First-principles data

When a neutral Mg-site vacancy (site 5 of 5) in Mg15Si [P-6m2] (48-atom cell, Si-rich) is calculated with DFT-HSE06 (remark: doubtful: it includes the strain energy of another functional's geometry), the energy of formation is 0.7 eV.
We ran MACE-MPA-0 (machine-learned potential) on a neutral Pd-site vacancy in RhPd3 [Pm-3m] (32-atom cell, Rh-rich) and found that its energy of formation is 1.4 eV.
We ran DFT-PBEsol on a neutral Ge-site vacancy in Rh3Ge2 [P-3m1] (30-atom cell, Ge-rich) (remark: doubtful) and found that its energy of formation is 3.5 eV.
When a neutral Ge vacancy in TlGeI3 [Pnma] (40-atom cell, from the pure elements) is calculated with DFT-PBEsol, the energy of formation is 1.9 eV.